1. C6H4CuN6O2 in P21/m: r2SCAN+rVV10 layer exfoliation energy 19.3 meV/Å^2, E_exfol/atom 38 meV atom⁻¹, ΔV_vac across the monolayer 0.89 eV, geometric thickness of one layer (without vdW radii) 4.72 angstrom
2. rhombohedral B2Ca3Ni7 in R-3m, (0001) slab, a half-occupied layer of Ni termination above Ca: r2SCAN meta-GGA mean of the two principal surface stresses (tension positive) 2.0 N/m
3. Ga2O4Zn spinel, Zn vacancy defect (VZn): r2SCAN with HSE06 band edges free-to-bound emission linewidth at 300 K (electron capture in charge state -1) 0.66 eV
4. GeSiSe3 in C2/m, P on Si's site, in the growth that favours it most: r2SCAN+rVV10 with HSE06 band edges formation energy E_f of the defect with charge +1 for a Fermi level at the top of the valence band 0.75 eV, formation energy E_f of the defect with charge 0 for a Fermi level at the top of the valence band 1.44 eV, formation energy E_f of the defect with charge -1 for a Fermi level at the top of the valence band 1.91 eV
5. AgIn2SbTe2 in Cmc21, Ag vacancy, in the growth that favours it most: r2SCAN+rVV10 with HSE06 band edges formation energy E_f of the defect with charge +1 for a Fermi level at the top of the valence band 0.74 eV, formation energy E_f of the defect with charge 0 for a Fermi level at the top of the valence band 0.48 eV, formation energy E_f of the defect with charge -1 for a Fermi level at the top of the valence band 0.54 eV
6. orthorhombic AlAuTe2 in Ibam, Al self-interstitial (Al_{i}): HSE06 hybrid DFT (remark: further charges may be stable) charge-state transition level (2+/3+) referenced to the VBM 0.08 eV, charge-state transition level (2+/3+) under the CBM 1.32 eV, charge-state transition level (+/2+) referenced to the VBM 0.43 eV, charge-state transition level (+/2+) under the CBM 0.98 eV, charge-state transition level (0/+) referenced to the VBM 1.37 eV, charge-state transition level (0/+) under the CBM 0.04 eV
7. orthorhombic N5Ta3 in Cmcm, N vacancy defect (VN), site 8f at 0 0.05 0.12: r2SCAN with HSE06 band edges (remark: further charges may be stable) charge-state transition level (+/3+) referenced to the VBM 1.82 eV, charge-state transition level (+/3+) under the CBM 0.41 eV
8. m-O2Zr, substitutional Al impurity at the Zr site neighboring a substitutional Ta impurity at the Zr site (AlZr–TaZr): PBE0 charge-state transition level (0/+) referenced to the VBM 1.07 eV, charge-state transition level (-/0) referenced to the VBM 5.20 eV
9. orthorhombic As3Sc4Se in Cmmm: r2SCAN meta-GGA enthalpy of formation -1.7 eV per atom
10. monoclinic CuInSSe in Cc, Cu vacancy defect (VCu): HSE06 hybrid DFT charge-state transition level (-/0) referenced to the VBM 0.05 eV, charge-state transition level (-/0) under the CBM 0.95 eV
11. InxAl1−xSb (x = 0.622) in F-43m, random solid solution: r2SCAN+rVV10 mixing enthalpy 6.1 meV atom⁻¹, ΔH_mix/[x(1 − x)] 0.052 eV per shared site, ρ 5.21 g cm⁻³, relative excess volume V^E/V_Vegard -0.3 %
12. orthorhombic Bi2SSe2 in Pnma, substitutional N impurity at the Se site (NSe), site 4c at 0.22 0.25 0.3, in the growth that favours it most: r2SCAN+rVV10 with HSE06 band edges formation energy E_f of the defect with charge +1 for a Fermi level at the top of the valence band 3.23 eV, formation energy E_f of the defect with charge -1 for a Fermi level at the top of the valence band 3.68 eV
13. orthorhombic In4PtSr in Cmcm, (010) slab, a half-occupied layer of In termination above In: r2SCAN meta-GGA mean of the two principal surface stresses (tension positive) 0.4 N/m
14. WGe2 in I4/mmm, neutral W vacancy, W-rich: r2SCAN meta-GGA defect formation enthalpy ΔH_f 1.2 eV
15. ZnGaAsS in R3m, O on As's site: HSE06 hybrid DFT charge-state transition level (-/+) referenced to the VBM 1.50 eV, charge-state transition level (-/+) under the CBM 0.42 eV
16. Y6SeO12 in R-3, N on O's site, site 18f at 0.04 0.18 0.89: HSE06 hybrid DFT charge-state transition level (0/+) referenced to the VBM 1.32 eV, charge-state transition level (0/+) under the CBM 2.59 eV, charge-state transition level (-/0) referenced to the VBM 2.17 eV, charge-state transition level (-/0) under the CBM 1.75 eV
17. B3 BeS: r2SCAN meta-GGA computed bandgap energy 3.6 eV [experimental value: band gap = 5.5 eV]
18. orthorhombic NTaTi in Pnma, (010) slab, NTaTi termination above NTaTi: r2SCAN meta-GGA surface energy 2.1 J/m2
19. hexagonal BBaF2GaO3 in P63/m, substitutional Be impurity at the B site (BeB), in the growth that favours it most: r2SCAN with HSE06 band edges formation energy E_f of the defect with charge 0 for a Fermi level at the top of the valence band 2.42 eV, formation energy E_f of the defect with charge -1 for a Fermi level at the top of the valence band 4.64 eV
20. 9R-BaRuO3 in R-3m, (10-11) surface, ending in Ba over O and, on the other side, ending in BaO over Ba: r2SCAN meta-GGA mean surface energy γ 0.82 J/m2, position of filled surface states above the valence band edge 0.12 eV, average isotropic surface stress (positive = tensile) 0.4 N/m
21. Ag3SbO4 in P4122, (100) surface, ending in Ag over 2 O, from the bulk band edges: HSE06 hybrid DFT conduction band minimum below the vacuum level 5.1 eV
22. tysonite F3La in P-3c1, (10-11) slab, F termination above a half-occupied layer of F, a half-occupied layer of F and La: r2SCAN meta-GGA surface energy 0.8 J/m2
23. Ba2YGaTe5 in Cmc21, Mg on Y's site: r2SCAN+rVV10 with HSE06 band edges number of unpaired electrons (q = +1) 0.00, number of unpaired electrons (q = 0) 1, number of unpaired electrons (q = -1) 0.00
24. kiddcreekite Cu6S8SnW, substitutional F impurity at the S site (FS), site 16e at 0.38 0.38 0.38: HSE06 hybrid DFT charge-state transition level (-/+) referenced to the VBM 1.21 eV, charge-state transition level (-/+) under the CBM 0.39 eV